Crystal, Symmetry, Theory, Result
NiPt(BO3)2, R-3, r2SCAN+U, nickel site moment 1.73 μB
NaTl₂PaTe₄, "P2/m, #10", DFT-HSE06, calculated direct band gap 1.36 eV; calculated fundamental gap including spin–orbit effects 0.75 eV; calculated direct band gap with SOC 1.24 eV
Sc2Pt4GaAl, Amm2, DFT-r2SCAN, maximum ρλ over the transport axes 25.0 ×10⁻¹⁶ Ω m²
CaTiIr₂, "P4/mmm, #123", DFT-r2SCAN, "ε″ (interband, 0.5 eV) 29; ε″ (interband, 0.75 eV) 21; ε″ (interband, 1 eV) 20; ε″ (interband, 1.25 eV) 21; ε″ (interband, 1.5 eV) 28; ε″ (interband, 2 eV) 16"